First-principles data

Q: What does r2SCAN+rVV10 give for an uncharged 180° domain wall in an NbOI2-type monolayer of NbOBr2 (started within a pair of chains, two walls per 4 cells) (remark: not checked against measurements; the wall may be at a saddle, and functionals differ widely)?
A: The domain-wall energy per unit length (negative when stripes are favoured) is 0.94 meV/Å, the wall width (from the steepest gradient between rows) is 3.1 Å and the max. polar off-centering between DWs divided by the monodomain value is 1.

Q: What does DFT (PBEsol) give for an uncharged 180° domain wall in an NbOI2-type monolayer of NbOI2 (at +2% strain along the metal-oxygen chain axis with the other axis held, started within a pair of chains, two walls per 4 cells) (remark: not checked against measurements; the wall may be at a saddle, and functionals differ widely)?
A: The domain-wall energy per unit length (negative when stripes are favoured) is 0.85 meV/Å, the wall width (from the steepest gradient between rows) is 3.2 Å and the max. polar off-centering between DWs divided by the monodomain value is 1.

Task: estimate the r2SCAN+rVV10 result for an uncharged 180° domain wall in an NbOI2-type monolayer of NbOCl2 (at +2% strain along the metal-oxygen chain axis with the other axis held, started within a pair of chains, two walls per 4 cells) (remark: not checked against measurements; the wall may be at a saddle, and functionals differ widely).
Answer: domain-wall energy per unit length (negative when stripes are favoured) 1.65 meV/Å, wall width (from the steepest gradient between rows) 3.0 Å and max. polar off-centering between DWs divided by the monodomain value 1

Task: estimate the r2SCAN+rVV10 result for an uncharged 180° domain wall in an SnS-type monolayer of GeS (started between two rows, two walls per 10 cells) (remark: not checked against measurements; the wall may be at a saddle, and functionals differ widely).
Answer: domain-wall energy per unit length (negative when stripes are favoured) 175.36 meV/Å, wall width (from the steepest gradient between rows) 2.1 Å and max. polar off-centering between DWs divided by the monodomain value 1.04

Q: What does r2SCAN+rVV10 give for an uncharged 180° domain wall in a CuInP2S6-type monolayer of CuInP2S6 (at +2% biaxial strain, started between two rows of mobile ions, two walls per 2 cells) (remark: not checked against measurements; the wall may be at a saddle, and functionals differ widely)?
A: The domain-wall energy per unit length (negative when stripes are favoured) is -9.88 meV/Å and the max. polar off-centering between DWs divided by the monodomain value is 1.03.

Q: What does r2SCAN+rVV10 give for an uncharged 180° domain wall in an SnS-type monolayer of SnS (started between two rows, two walls per 10 cells) (remark: not checked against measurements; the wall may be at a saddle, and functionals differ widely)?
A: The domain-wall energy per unit length (negative when stripes are favoured) is 57.92 meV/Å, the wall width (from the steepest gradient between rows) is 3.9 Å and the max. polar off-centering between DWs divided by the monodomain value is 1.

Q: What does r2SCAN+rVV10 give for an uncharged 180° domain wall in an SnS-type monolayer of SnSe (at +2% strain along the armchair axis with the other axis held, started between two rows, two walls per 6 cells) (remark: not checked against measurements; the wall may be at a saddle, and functionals differ widely)?
A: The domain-wall energy per unit length (negative when stripes are favoured) is 60.36 meV/Å and the max. polar off-centering between DWs divided by the monodomain value is 0.94.